Calculated properties

CoPt8 (I4/mmm), +0.75% isotropic strain within the (001) plane by TM -> density of states within about 0.2 eV of the Fermi energy 1.141 states/eV per atom, spin polarisation of the electronic states near the Fermi level -15.58 %, largest local magnetic moment (spin contribution) 2.179 μB
AlN4Sc2Y (R-3m) by r2SCAN+D3(BJ)-ATM -> computed minimum direct band gap 1.667 eV
As4Ge4NbTaTi2 (I4mm) by rev-vdW-DF2 -> formation energy from the elements -0.5 eV/atom
Au2InZr (Pmmm) by PBEsol -> softest optical mode frequency at q = 0 (negative if unstable) 56.55 cm⁻¹
YRhGe3 (I4mm) by PBEsol+DMFT -> computed band gap E_g 0.0 eV
PPdRu (P4/nmm) by MACE-MPA-0 (machine-learned potential) -> B_0 142 GPa
BaCa3Se4 (P63/mmc) by PBEsol -> formation energy from the elements -2.0 eV/atom
Ge6IrPtSr2 (Amm2) by PBEsol -> formation energy from the elements -0.6 eV/atom
Hf2AlSi2 (Immm), -0.8% biaxial strain in the (010) plane by PET-MAD-S 1.6 (machine-learned potential) -> softest optical mode frequency at q = 0 (negative if unstable) 90.38 cm⁻¹
Sc3Pt2Al (Immm), -3% biaxial strain in the (001) plane, other dimensions held by MACE-MPA-0 (machine-learned potential) (remark: without LO-TO splitting) -> highest phonon wavenumber at q = 0 (without LO–TO splitting) 387 cm⁻¹
AsAuKRb (P21/m), -1.5% isotropic strain within the (010) plane by MACE-MPA-0 (machine-learned potential) -> mean atomic volume 32 Å3/atom
KLuSe2 (P-3m1), -1% isotropic strain within the (10-10) plane by HSE06 -> computed minimum direct band gap 3.454 eV